{"compound": "diamond (C)", "system": "C–Al complex (C_i–Al_C), charge -2, spin 1/2, about Cs symmetry, nucleus: C with 3 C at 1.40 to 1.43 Å and 1 Al at 1.80 Å, 1.4 Å from the atom with the most spin", "method": "r2SCAN on HSE06 geometries", "Voronoi spin population of the atom [electrons]": -0.006}
{"compound": "aqueous cleavage of the Si-O bond of Si(OH)3-OSO2OH (a cluster model of SiO2 in sulfuric acid) by H3PO4 with H3O⁺", "system": "explicit solvation by 3 extra waters, 1 molar etchant in preassociated form, associative channel", "method": "LC-ωPBE-D3(BJ)/SMD//B3LYP-D4", "remark": "this method missed its lab check", "free energy of the pre-reaction complex with respect to the isolated reactants at 25 °C [kJ/mol]": -16.7, "relative Gibbs energy of TS1 (Si-O bond forming and H transfer, 25 °C, separated reactants taken as zero) [kJ/mol]": 28.0, "ΔG of the first intermediate (adduct) vs. separated reactants at 25 °C [kJ/mol]": 14.5, "Gibbs free energy of the second transition state (H transfer) relative to the separated reactants at 25 °C [kJ/mol]": 10.5, "Gibbs free energy of the second intermediate (adduct) relative to the separated reactants at 25 °C [kJ/mol]": 3.2, "Gibbs free energy of TS3 (Si-O bond cleavage) relative to the separated reactants at 25 °C [kJ/mol]": 7.7}
{"compound": "A-type La2O3", "system": "vacancy–Zr complex (VO–ZrLa), charge +2, spin 1/2, on the O site with 4 La at a mean 2.39 Å, about C3v symmetry, nucleus: La with 7 O at 2.37 to 2.72 Å, 3.92 Å from the atom with the most spin, mean of 3 alike", "method": "DD-PBE0 on HSE06 geometries", "remark": "hardly checked against measurements for such a metal; the orbital term is left out, and may be large; the isotropic part lacks core polarization", "A_iso(¹³⁹La) [MHz]": 18.1, "anisotropic ¹³⁹La hyperfine coupling constant b (A∥ = a + 2b) [MHz]": 0.33}
{"compound": "Al substituting for Si at the (211) twin boundary in C11b WSi2", "system": "areal solute density 1/0.85 nm⁻²", "method": "r2SCAN", "remark": "not checked against measurements", "free surface segregation energy E_seg (bulk WSi2 substitutional reference, solute in its lowest-energy site on either fracture surface, exothermic negative) [eV]": 0.15}
{"compound": "surface-fluorinated monoclinic HfO2(-111) (F areal density 18.3 nm⁻²)", "system": "one impact of a neutral 25 eV Kr atom, normal incidence, aimed 0.1 Å from the highest Hf atom, on a line passing 0.54 Å from an F 1.8 Å above the top and 0.10 Å from an Hf at the top, slab at 0 K, at the moment of greatest force on the projectile", "method": "r2SCAN+rVV10 on r2SCAN geometries", "remark": "not checked against measurements; one trajectory, not a mean", "system potential energy measured from that of the unperturbed target and the free projectile [eV]": 6.46}
{"compound": "Si0.5Ge0.5(100)-p(2×2) (clean, asymmetric-dimer model)", "system": "C atom (bonded to 3 H and C) of intact adsorbed EtOH, adsorption density 0.82 nm⁻²", "method": "HSE06 ΔSCF on r2SCAN+rVV10 geometries", "remark": "one random arrangement of the alloy", "binding energy Eb of the carbon 1s level with respect to the vacuum level of the surface without adsorbates (calibrated to one measured line) [eV]": 290.73}
{"compound": "wurtzite AlN", "system": "vacancy–Mg complex (VN–MgAl), charge -1, spin 1/2, about Cs symmetry, nucleus: N with 4 Al at 1.88 to 1.90 Å, 1.9 Å from the atom with the most spin, mean of 2 alike", "method": "HSE06", "isotropic hyperfine parameter A_iso of ¹⁴N [MHz]": 12.7, "dipolar hyperfine coupling T of ¹⁴N (A∥ = A_iso + 2T) [MHz]": 1.12, "¹⁴N NQCC [MHz]": 0.13, "ηQ": 0.87, "Voronoi spin population of the atom [electrons]": 0.025, "s-orbital spin population in the atom's PAW sphere [electrons]": 0.004}
{"compound": "hydroxylated monoclinic ZrO2(-111), with 4.5 bridging OH per nm²", "system": "C atom (bonded to 3 H and C) of intact adsorbed BuOH, coverage 0.75 per nm²", "method": "r2SCAN ΔSCF on r2SCAN+rVV10 geometries", "remark": "not checked against measurements; a bond of the surface opens", "core-level C 1s binding-energy shift (relative to C bonded to 3 H and C in gaseous BuOH) [eV]": -0.66, "initial-state part of the C 1s shift (relative to C bonded to 3 H and C in gaseous BuOH) [eV]": 0.52, "final-state (screening) part of the C 1s shift (relative to C bonded to 3 H and C in gaseous BuOH) [eV]": -1.18}
{"compound": "α-quartz GeO2", "space_group": "P3121", "system": "Hf–Hf complex (HfGe–HfGe), charge +1, spin 1/2, about C1 symmetry, nucleus: Ge with 4 O at 1.73 to 1.74 Å, 3.36 Å from the atom with the most spin", "method": "PBEsol on HSE06 geometries", "remark": "a lower, rearranged state exists; the sign means little, as η is near 1", "germanium-73 quadrupole coupling constant (QCC) [MHz]": -14.9}
{"compound": "Co diffusion along the coincidence interface of Cu(111) with O-terminated α-quartz SiO2(0001)", "system": "near-coincidence 4:1 cell, rotated through 0°, SiO2 layer under 2.8% and 2.8% in-plane strain", "method": "r2SCAN", "remark": "this method missed its lab check; an idealized interface", "segregation energy relative to the most stable site in bulk Cu (negative = favourable) [eV]": -0.35}
{"compound": "amorphous SiO2 surface model (OH coverage = 4.1 nm⁻²)", "system": "loss peak (mostly the O-H stretch of OH bonded to Hf; the higher in wavenumber of 2 such) in the infrared difference spectrum (after less before, reacting groups only, field normal to the surface, 20 cm-1 line width) of the step O-H* + O-Hf(OH)3* → (O)2Hf(OH)2* + H2O (earlier: HfCl4 binds at O-H and loses Cl as HCl, then H2O replaces the grafted group's Cl with OH, releasing HCl (three times)), 1.5 nm² surface cell", "method": "r2SCAN+rVV10", "remark": "such values missed their lab check in r2SCAN+rVV10; one small patch, and a learned potential made the glass; the product may have lower forms", "harmonic wavenumber [cm^-1]": 3943}
{"compound": "ClF3 adsorbed on Ge(100)-(2×1), with one OH and one H on each dimer, and every OH on the same side of the row", "system": "coverage 0.78 per nm², intact", "method": "ωB97M-V//r2SCAN+rVV10", "remark": "not checked against measurements; at best metastable, as a reacted form is lower in r2SCAN+rVV10", "E_ads (negative for stable adsorption) [eV]": -0.55}
{"compound": "4H-SiC", "system": "Ga–B complex (GaSi–BSi), 4H polytype, charge -1, spin 1/2, on the hexagonal site of Si and the hexagonal site of Si, about C1 symmetry, nucleus: Si with 4 C at 1.88 to 1.90 Å, 1.89 Å from the atom with the most spin", "method": "PBEsol on HSE06 geometries", "Voronoi spin population of the atom [electrons]": 0.006}
{"compound": "first transition state in the aqueous cleavage of the Ge-O bond of Ge(OH)3-OH by HF with H3O⁺", "system": "3 further explicit waters, etchant at 1 mol/L, its parts already together, associative path; at this point: Ge-F forms and 2 H transfers", "method": "B3LYP-D4/C-PCM", "d(Ge–O) for the bond to the leaving group [Å]": 1.813, "magnitude of the imaginary wavenumber [cm^-1]": 172, "bond-forming Ge–F distance [Å]": 2.383, "forming bond–leaving group bond angle [°]": 176}
{"compound": "zinc-blende InP", "system": "W atom occupying an In lattice site (WIn), most stable geometry for each charge state", "method": "DD-r2SCAN", "E(0/+1) - E_VBM [eV]": 1.24, "∂(ε(+1/0) − E_VBM)/∂P [meV/GPa]": -16, "linear pressure coefficient of E_CBM − ε(+1/0) [meV/GPa]": 103}
{"compound": "gaseous Si(NCO)2", "system": "name: bis(isocyanato)silicon", "method": "binary-encounter-Bethe (BEB) theory on G0W0 levels//ωB97X-D3(BJ)", "remark": "not checked against measurements", "total electron impact ionisation cross-section at 10 eV [Å²]": 0.0232, "total electron impact ionisation cross-section at 12 eV [Å²]": 0.341, "total electron impact ionisation cross-section at 15 eV [Å²]": 1.41, "total electron impact ionisation cross-section at 20 eV [Å²]": 3.64, "total electron impact ionisation cross-section at 30 eV [Å²]": 7.41, "total electron impact ionisation cross-section at 50 eV [Å²]": 10.9}